r²SCAN+rVV10 run on Cs2TeSeS in Cc finished: net moment = 0.00 μB/atom
strained cells' stresses (r²SCAN+rVV10) run on CaCd2Sb2 in P-3m1 finished: longitudinal modulus, as AMSET was given it = 78 GPa
PBEsol run on rocksalt ZrN in Fm-3m finished: logarithmic mean energy of the phonons that couple = 32.3 meV, London penetration depth without defects = 29 nm, coherence length without defects = 100 nm, spread of the superconducting gap over the Fermi surface = 43 %, product of λ and the phonons' mean square energy = 1152 meV²
r²SCANh run on K2PtH6 in Fm-3m finished: calculated band gap = 5.00 eV
r2SCAN run on SrSn(CO3)2 in R3m finished: net moment = 0.00 μB/atom
r2SCAN run on cubic double perovskite Pb2ScSbO6 finished: mean electron mass = 0.32 m_e
PBE run on BaAu2GeSe4 in I222 finished: volume = 29.2 Å³/atom
a learned potential, harmonic, on a structure that the potential relaxed and DFT didn't run on CaAl2O4 in P-1 finished: lowest optical phonon at Γ (negative if imaginary) by a learned potential = 68 cm⁻¹, highest phonon at Γ without the LO shift by a learned potential = 959 cm⁻¹, lowest phonon among the waves that double the cell (negative if imaginary) by a learned potential = 52 cm⁻¹, most imaginary phonon (negative, or 0 if there is none) by a learned potential = 0 cm⁻¹, top of the phonon spectrum by a learned potential = 1003 cm⁻¹, mean phonon frequency by a learned potential = 447 cm⁻¹
r2SCAN run on YTi2O5F in P21/m finished: highest vibration at Γ, without the longitudinal shift = 810 cm⁻¹, strongest Raman line between 120 and 400 cm⁻¹ = 173 cm⁻¹, scattering efficiency of the strongest Raman line between 120 and 400 cm⁻¹ = 680.4 10⁻⁹ per cm and steradian, scattering efficiency of all the Raman lines between 120 and 400 cm⁻¹, longitudinal ones aside = 1975.3 10⁻⁹ per cm and steradian, share of the strongest Raman line between 120 and 400 cm⁻¹ in the spectrum's area = 23 %
DD-r²SCANH with spin-orbit coupling run on Li4Sr3CaAs4 in P63mc finished: excess of the least direct gap over the band gap by DD-r2SCANH = 0.00 eV
r2SCAN run on CoMoN2 in P63/mmc finished: volume = 9.5 Å³/atom
r2SCAN run on WTcIr2 in Pmm2 finished: energy of formation = -0.35 eV/atom